At the DD-RSH-CAM level, Au on Cd's site in Mg3CdTe4 (P-43m) (an ordered alloy) (remark: this charge state isn't settled) shows a d_NN(Au–Te) at q = +3 of 2.59 Å, an off-center displacement of Au (charge state +3) of 0.95 Å, a d_NN(Au–Te) at q = -1 of 2.78 Å and an off-center displacement of Au (charge state -1) of 0.02 Å.